Computed values

At the DFT (r2SCAN) level, the complex formed by substitutional Al on the Ga site and H at an interstitial site in monoclinic Ga2O3 (charge +1, at a 6-fold site of Ga, Cs symmetry, local vibrational mode: the 2nd highest of 2, a bend or wag of H across its bond to O) shows a harmonic isotopic shift on replacing ¹⁶O with ¹⁸O at a site 0.97 Å from the defect's H of -2.9 cm⁻¹.
According to DFT (r2SCAN), N on O's site next to N on O's site in InGaZnO4 [P2/m] (Ga and Zn ordered in rows, charge -1, C1 symmetry, local vibrational mode: the highest of 2) (remark: its lab check passed, but had no case like this) has a change in harmonic vibrational wavenumber upon ¹⁵N labeling of both ¹⁴N atoms in the defect of -21.3 cm⁻¹.
According to DFT (r2SCAN), the complex formed by H at an interstitial site and N at an interstitial site in 4H-SiC [P63mc] (4H polytype, charge 0, Cs symmetry, local vibrational mode: the highest of 8, mainly a stretch of C-H) has a harmonic frequency shift on replacing the defect's hydrogen with deuterium of -795.7 cm⁻¹, a H/D wavenumber ratio in the harmonic approximation on deuteration of the defect of 1.367 and a Δν_harm (¹²C→¹³C, one C at 1.09 Å from defect H) of -7.6 cm⁻¹.
At the DFT (r2SCAN) level, the complex formed by substitutional Ba on the Hf site and substitutional N on the O site in monoclinic HfO2 [P21/c] (charge +3, at a 3-fold site of O, C1 symmetry, local vibrational mode: the 2nd highest of 2, mainly a stretch of O-N) (remark: its lab check passed, but had no case like this) shows a harmonic ¹⁴N → ¹⁵N isotope shift for the defect N atom of -23.0 cm⁻¹ and a harmonic isotopic shift on replacing ¹⁶O with ¹⁸O at a site 1.28 Å from the defect's N of -25.6 cm⁻¹.
At the DFT (r2SCAN) level, N on O's site in monoclinic ZrO2 [P21/c] (charge +4, at a 3-fold site of O, C1 symmetry, local vibrational mode: the highest of 2) (remark: its lab check passed, but had no case like this) shows a harmonic ¹⁴N → ¹⁵N isotope shift for the defect N atom of -22.7 cm⁻¹.
At the DFT (r2SCAN) level, the complex formed by substitutional Ca on the Al site and H at an interstitial site in alpha-Al2O3 [R-3c] (charge +2, C1 symmetry, local vibrational mode: the 2nd highest of 2, a bend or wag of H across its bond to O) shows a harmonic frequency shift on replacing the defect's hydrogen with deuterium of -326.6 cm⁻¹ and a H/D wavenumber ratio in the harmonic approximation on deuteration of the defect of 1.356.
According to DFT (r2SCAN), the complex formed by Sn on a lattice site and C at an interstitial site in c-Si (charge 0, Cs symmetry, local vibrational mode: the 2nd highest of 3) has a harmonic vibrational frequency shift on substituting ¹³C for the defect's ¹²C of -25.3 cm⁻¹ and a harmonic frequency shift on substituting ³⁰Si for ²⁸Si at a neighboring site 1.74 Å from the defect C atom of -5.4 cm⁻¹.
According to DFT (r2SCAN), the complex formed by substitutional B on the Si site and substitutional C on the O site in α-quartz SiO2 (charge +1, C1 symmetry, local vibrational mode: the 4th highest of 4, shared by the defect's C and B, in a phonon gap) (remark: its lab check passed, but had no case like this) has an isotopic shift Δν in the harmonic approximation (¹⁰B relative to ¹¹B at the B atom of the defect) of 8.2 cm⁻¹ and a harmonic vibrational frequency shift on substituting ¹³C for the defect's ¹²C of -15.0 cm⁻¹.
According to DFT (r2SCAN), the complex formed by an O-site vacancy and H at an interstitial site in zircon-type ZrSiO4 (charge -1, C1 symmetry, local vibrational mode: the 2nd highest of 2) (remark: may lie within the host's longitudinal optical band) has a harmonic isotopic shift on replacing ¹⁶O with ¹⁸O at a site 2.21 Å from the defect's H of -5.2 cm⁻¹.
According to DFT (r2SCAN), the complex formed by substitutional Al on the Hf site and H at an interstitial site in ordered Hf0.5Zr0.5O2 [Pc] (polar orthorhombic phase, Hf and Zr in alternate (001) planes, charge 0, C1 symmetry, local vibrational mode: the highest of 2, mainly a stretch of O-H) has a harmonic frequency shift on replacing the defect's hydrogen with deuterium of -951.7 cm⁻¹, a H/D wavenumber ratio in the harmonic approximation on deuteration of the defect of 1.375 and a harmonic isotopic shift on replacing ¹⁶O with ¹⁸O at a site 0.98 Å from the defect's H of -10.8 cm⁻¹.
At the DFT (r2SCAN) level, the complex formed by substitutional S on the N site and a N self-interstitial in wurtzite GaN (charge 0, Cs symmetry, local vibrational mode: the 4th highest of 4, shared by the defect's N and S, in a phonon gap) (remark: its lab check passed, but had no case like this) shows a harmonic isotope shift for ³²S → ³⁴S at the S atom of the defect of -1.6 cm⁻¹ and a harmonic ¹⁴N → ¹⁵N isotope shift for the defect N atom of -5.2 cm⁻¹.
At the DFT (r2SCAN) level, interstitial O in rutile SnO2 [P42/mnm] (charge +1, C1 but nearly C2 symmetry, local vibrational mode: the highest of 2, mainly a stretch of O-O) (remark: its lab check passed, but had no case like this) shows a harmonic wavenumber shift Δν on substituting ¹⁸O for ¹⁶O at the defect's oxygen site of -32.1 cm⁻¹ and an isotopic shift in harmonic frequency on substituting ¹⁸O for ¹⁶O at a site 1.33 Å from the defect's O of -32.0 cm⁻¹.